3-hexyne adsorbed on a-SiO<sub>2</sub> (4.1 OH/nm²) (1.45 nm² slab cell, gas phase at 10 Pa) was studied in transition-state theory on optB88-vdW//r2SCAN+rVV10 (remark: not checked against measurements; one patch of a glass that a learned potential made; the slab has a lower form), where its log10 θ<sub>eq</sub> of the intact molecule at 250 °C, neglecting reactions equals -3.4.
Within transition-state theory on r2SCAN+rVV10, dichlorobis(cyclopentadienyl)hafnium adsorbed on a full inhibitor layer of bis(dimethylamino)dimethylsilane (bound by SiMe2(NMe2)2 + H* → SiC4H12N* + C2H7N; 1.7 per nm²) on a-HfO<sub>2</sub> (6.7 OH/nm²) (1.19 nm² slab cell, gas phase at 10 Pa) (remark: not checked against measurements; one patch of a glass that a learned potential made; with estimated vibrations) is found to have a log10 θ<sub>eq</sub> of the intact molecule at 250 °C, neglecting reactions of -8.2.
Triethylaluminium adsorbed on a full inhibitor layer of aniline (bound by aniline → C6H6N* + ½ H2; 1.9 per nm²), less one molecule per cell, on bare Ru(0001) slab (1.57 nm² slab cell, gas phase at 10 Pa) was studied in transition-state theory on optB88-vdW//r2SCAN+rVV10 (remark: not checked against measurements; with estimated vibrations), where its log10 θ<sub>eq</sub> of the intact molecule at 250 °C, neglecting reactions equals 0.0.
Within transition-state theory on rev-vdW-DF2//r2SCAN+rVV10, aniline adsorbed on F/NH-terminated amorphous Si<sub>3</sub>N<sub>4</sub> (4.3 F nm⁻², 4.3 NH nm⁻²) (1.16 nm² slab cell, gas phase at 10 Pa) (remark: not checked against measurements; one patch of a glass that a learned potential made; the slab has a lower form) is found to have a log10 θ<sub>eq</sub> of the intact molecule at 250 °C, neglecting reactions of -7.2.
Mo(CO)6 adsorbed on a full inhibitor layer of ethanol (bound by EtOH + OH* → C2H5O* + H2O; 5.4 per nm²), less one molecule per cell, on a-Al<sub>2</sub>O<sub>3</sub> (7.2 OH/nm²) (1.11 nm² slab cell, gas phase at 10 Pa) was studied in transition-state theory on ωB97M-V//r2SCAN+rVV10 (remark: not checked against measurements; one patch of a glass that a learned potential made; the slab has a lower form; with estimated vibrations), where its log10 θ<sub>eq</sub> of the intact molecule at 250 °C, neglecting reactions equals -6.4.
MoCl5 adsorbed on a full inhibitor layer of butyl(dimethylamino)dimethylsilane (bound by SiMe2(nBu)(NMe2) → SiC8H20N* + ½ H2; 2.0 per nm²) on bare Mo(110) slab (1.54 nm² slab cell, gas phase at 10 Pa) was studied in transition-state theory on r2SCAN+rVV10 (remark: not checked against measurements; the adsorbed precursor is ionized, so this holds only at about one per cell; with estimated vibrations), where its log10 θ<sub>eq</sub> of the intact molecule at 400 °C, neglecting reactions equals 0.0.
H2O adsorbed on a full inhibitor layer of hexafluoroacetylacetone (enol) (bound by Hhfac → C5HO2F6* + ½ H2; 2.0 per nm²) on bare W(110) slab (1.48 nm² slab cell, gas phase at 10 Pa) was studied in transition-state theory on optB88-vdW//r2SCAN+rVV10 (remark: r2SCAN+rVV10 missed its lab check on layers' densities and losses), where its log10 θ<sub>eq</sub> of the intact molecule at 250 °C, neglecting reactions equals -2.5.
1-hexene adsorbed on pristine TiN(100) (1.16 nm² slab cell, gas phase at 10 Pa) was studied in transition-state theory on optB88-vdW//r2SCAN+rVV10 (remark: not checked against measurements; crowded by its periodic images), where its log10 θ<sub>eq</sub> of the intact molecule at 250 °C, neglecting reactions equals -5.7.